First-principles data

Neutral interstitial Ca in trigonal CaLaAl2Si2 (P-3m1, trigonal) (24-atom cell) was studied in hybrid DFT (HSE06), where its mean density of states in a window of roughly ±0.4 eV centred on E_F equals 0.301 states/eV per atom.